First-principles data

| Crystal | Space group | Method | net magnetization [μB/atom] | observed |
|---|---|---|---|---|
| SrMnF4 | I4/mcm | r2SCAN+U | 0.00 | - |
| Au<sub>12</sub>Mg<sub>3</sub>Mn | P4/mmm | DFT (r2SCAN) | 0.00 | - |
| Th2Ni17-type Gd<sub>2</sub>Ni<sub>17</sub> | - | DFT (r2SCAN) | 0.27 | saturation moment per atom = 0.463 μB (corrected for about 2% nickel impurity) |
| Mn4Fe3Al | Immm | DFT (r2SCAN) | 0.00 | - |
| Ti7Bi | I4/mmm | DFT (r2SCAN) | 0.00 | - |
| B<sub>2</sub>C<sub>4</sub>U<sub>3</sub> | Immm | DFT (r2SCAN) | 0.37 | - |
| LaYSb | P4/nmm | r2SCAN+rVV10 | 0.06 | - |
| FeNi<sub>3</sub>Pd<sub>6</sub> | P2<sub>1</sub>/m | DFT (r2SCAN) | 0.80 | - |
| Mg<sub>4</sub>Sc<sub>5</sub>Y | P4/mmm | DFT (r2SCAN) | 0.03 | - |
| I<sub>8</sub>Na<sub>6</sub>V | Fm-3m | r2SCAN+U+rVV10 | 0.00 | - |
| Al<sub>10</sub>Mn<sub>2</sub>Y | Cmcm | DFT (r2SCAN) | 0.00 | - |
| MoO<sub>6</sub>V<sub>3</sub> | R3 | r2SCAN+U | 0.00 | - |